Q: What does r²SCAN+rVV10 give for the band of the torsion of OH bonded to Si (one mode per cell) at the reacting site before the step Hf-O-H* + ZnEt2 → Hf-O-ZnEt* + C2H6 (earlier: HfCl4 binds at O-H and loses Cl as HCl, then H2O replaces the grafted group's Cl with OH, releasing HCl (three times)) on Q³ α-cristobalite SiO2(101) surface (4.9 SiOH nm⁻²) (1.6 nm² cell) (remark: such values missed their lab check in r2SCAN+rVV10)?
A: The harmonic vibrational wavenumber ν̃ is 813 cm^-1.